Ag1 Bi1 Mg1 in F-43m, at 3 GPa
functional: HSE03
mean density of states in a window of roughly ±0.2 eV centred on EF: 0.171 states/eV per atom
average vF: 8.674 10⁵ m/s